Calculated properties

r²SCAN predicts that Mg on Ga's site next to S on O's site in beta-Ga2O3 (C2/m) (charge +1, on the Ga site with 6 O at 1.94 to 2.07 Å and the O site with 3 Ga at 1.84 to 1.94 Å, atom: S with 1 O at 1.70 Å, 2 Ga at 2.24 to 2.38 Å and 1 Mg at 2.68 Å, part of the defect) has a S Bader charge q (ground state) of -0.07 e. r2SCAN+rVV10 predicts that the band of the rock of CH3 bonded to C (mixed with the C-C stretch of CH3 bonded to C; 2 modes per cell) at the reacting site before the step O-Ru(EtCp)* + N2H4 → O-Ru(NHNH2)* + EtCpH (earlier: Ru(EtCp)(dmpd) binds at O-H and loses dmpd as Hdmpd; dmpd = 2,4-dimethylpentadienyl) on Q³ α-cristobalite SiO2(101) surface (4.9 SiOH nm⁻²) (simulation cell of 1.6 nm²) (remark: such values missed their lab check in r2SCAN+rVV10) has a harmonic frequency ω of the band's lowest-frequency mode of 1072 cm^-1 and a position of the band's highest-lying mode in the harmonic approximation of 1095 cm^-1. r2SCAN on HSE06 geometries gives the hafnium-vacancy pair (Hf_Si–V_N) in beta-trisilicon tetranitride (No. 176) (charge 0, spin 1/2, on the N site with 3 Si at a mean 1.73 Å, about Cs symmetry, nucleus: Hf with 4 N at 2.01 to 2.74 Å, part of the defect and with the most spin) (remark: hardly checked against measurements for such a metal; the orbital term is left out, and may be large; the isotropic part lacks core polarization) an isotropic hyperfine coupling constant of ¹⁷⁷Hf of 5.70 MHz and a ¹⁷⁷Hf dipolar HFC A_dip (A∥ = A_iso + 2A_dip) of 11.7 MHz. HSE06 on r2SCAN geometries predicts that an O atom (bonded to 1 In and 2 Ga; 3.18 Å from the defect) at an O vacancy holding one H (charge -1; as H on metal; the missing O was bonded to 1 In and 3 Ga; nearest metals In at 1.5 Å, Ga at 1.7 Å, Ga at 2.1 Å, Ga at 2.7 Å and Ga at 3.0 Å) in amorphous indium gallium oxide with an atomic In:Ga ratio of 1:1 (remark: such values missed their lab check; a learned potential made the glass; metals trap two of the electrons, and in HSE06 such forms are almost never as stable as charge +1; includes a lasting rearrangement of the glass) has a C_Q (e²qQ/h) of ¹⁷O of 4.93 MHz. rev-vdW-DF2 gives atomic Cl adsorbed on Si-terminated MnP-type RhSi(011) (axes b < a < c) precovered with 8.8 Cl per nm² (A = 1.58 nm²) a shortest interfacial Cl–Rh bond, adsorbate Cl to surface Rh of 2.44 Å. r²SCAN predicts that nitrogen-site osmium in hexagonal TaN (tantalum(III) nitride) (No. 189) has an Os Bader charge of -1.39 e, a magnetic moment on the Os atom of 0 Bohr magnetons, a defect relaxation volume of 16.9 Å³, a d_min(Os-Ta) of 2.25 Å and a d_min(Os-N) of 2.26 Å. RPBE//rev-vdW-DF2 predicts that AlI3 on the Al-terminated CuAl2(001) slab (θ phase, initial I adatom density 6.8 per nm²) (A = 1.46 nm²) (remark: the same calculation in rev-vdW-DF2 missed its lab check on clean surfaces; the surface itself rearranges) has an E_ads (negative if bound) of 0.28 eV. r2SCAN+rVV10 predicts that the reaction La-O + H2S → La-SH + H-O of one molecule with one La-O bond in a-La2Si2O7 (at one representative 2.43 Å La–O bond, attacked La coordinated by 6 O, leaving O by 1 Si and 2 La at 116° and 136° to that bond) (remark: not checked against measurements; a learned potential made the glass; other bonds change too; the search is unsure in glasses with a metal) has a reactant complex energy with respect to the isolated molecule and the empty glass of 0.74 eV.